Pt1 Te4 Y5 (space group I4/mmm) was studied in DFT (PBEsol) (remark: doubtful), where its mean density of states in a window of roughly ±0.2 eV centred on EF equals 0.580 states/eV per atom.

Ca1 Ir1 Sn1 (space group P4/nmm) was studied in MACE-MPA-0 (machine-learned potential), where its volume equals 23.7 Å³/atom.

C2 N2 S1 Sc8 Se3 (space group C2/m) was studied in PET-OMAD-S (machine-learned potential), where its modulus of rigidity (Hill average) equals 92.87 GPa, its aggregate Young's modulus Y (VRH) equals 223.9 GPa, its maximum zone-centre vibrational frequency of the computational cell equals 516.1 1/cm, its E_mix (ref. Sc₄CNSe₂ and Sc₄CNS₂, both P2/m) equals 6.927 meV per atom, its ν_VRH equals 0.205 and its longitudinal sound velocity vl (polycrystalline) equals 7.320 km s⁻¹.

Al6 In2 Sb7 Sn1 (space group C2) (small pair separation) was studied in HSE06 hybrid DFT, where its calculated widest gap in the density of states around EF equals 1.064 eV and its calculated energy gap between occupied and unoccupied states equals 0.000 eV.